Calculated properties

MgCu2TiO4 in P-6m2 was studied in AM05 (remark: doubtful), where its density of states within about 0.2 eV of the Fermi energy equals 0.492 states/eV per atom and its highest spin moment of any atom equals 0.010 Bohr magnetons.